Computed values

Q: What does DFT-LDA give for a (010)-oriented surface of orthorhombic platinum silicide (space group Pnma, orthorhombic) (5.4 Å film)?
A: The DOS within ~0.4 eV of E_F is 0.421 states/eV per atom.